Simulation summary

With HSE06, we obtain for a Co substitutional on Nb (Co_{Nb}) in Cu3 Nb2 O8 [P-1, triclinic] (on 1 of 4 sublattice sites) (remark: not the ground state; doubtful) a net magnetic moment of the simulation cell (spin only) of 4 Bohr magnetons and a max. atomic spin moment m_s of 0.958 Bohr magnetons. Calculations on As1 Se5 Y6 [C2/m, monoclinic] with HSE12s yield a theoretical band gap E_g of 0.0 eV.